- monoclinic HfO2 (P21/c), C on O's site next to In on Hf's site, in its lowest form at each charge: HSE06 (remark: the pair may not be bound; not checked against measurements) formation energy change ΔE_form at the VBM for defect charge -3 and a -1.5% hydrostatic change in cell volume 317 meV, formation energy change ΔE_form at the VBM for defect charge -3 and a +1.5% hydrostatic change in cell volume -263 meV, change in defect formation energy at -2% biaxial strain in the (001) plane for charge state -3, with the Fermi level at the VBM 605 meV, change in defect formation energy at +2% biaxial strain in the (001) plane for charge state -3, with the Fermi level at the VBM -525 meV, change in defect formation energy at -1% strain under uniaxial stress along [100], charge state -3, Fermi level at the VBM 213 meV, change in defect formation energy at +1% strain under uniaxial stress along [100], charge state -3, Fermi level at the VBM -208 meV